SnSi4C5 in Cm, no. 8, substitutional B on the C site (site 5 of 5), substitution level 1/15; DFT (LDA); computed largest energy gap near the Fermi level: 1.026 eV; computed highest occupied to lowest unoccupied eigenvalue gap: 0.000 eV